Calculated properties

hybrid DFT (HSE06) gives Ca6SeS5 (space group C2/m) a BTE-calculated a-axis lattice thermal conductivity κ_L at T = 300 K at the HSE06 level of 9.59 W m-1 K-1, a κ_L along b at 300 K (BTE, HSE06) of 9.25 W m-1 K-1, a κ_L along c at 300 K (HSE06, phonon BTE) of 9.85 W m-1 K-1, a HSE06 BTE mean free path Λ_50 at 50% thermal conductivity accumulation at 300 K of 45.0 nm, a directionally averaged lattice thermal conductivity κ_L of the isotopically pure crystal at 300 K from the HSE06 phonon BTE of 9.81 W m-1 K-1 and a proportion of heat-carrying phonon scattering due to 4-phonon interactions at 300 K (Peierls-Boltzmann equation, HSE06 hybrid functional) of 10.0 %.
DFT (r2SCAN) predicts that tetragonal Ga3Mg5Na2 (space group #139) has a volume of 22.7 Å3/atom.
strained cells' levels (r²SCAN, without spin-orbit coupling) gives chalcopyrite zinc silicon diarsenide (space group #122) (temperature: 600, bands: hse06, carriers: holes, doping: 19) a hole deformation potential of 1.7 eV.
r²SCAN+rVV10 predicts that orthorhombic caesium tellurate (space group #62) has a net magnetization of 0.00 μ_B/atom.